Calculated properties

Compound  Space group  Functional  Result
ordered K1.5Li0.5ZnF4  P-3m1  DFT-HSE06  calculated VBM–CBM gap 7.2 eV
Pt9YZr2  P4/mmm  DFT-r2SCAN  colour parameter L* 80; color coordinate a* 3; CIELAB b* -4; CIELAB chroma 5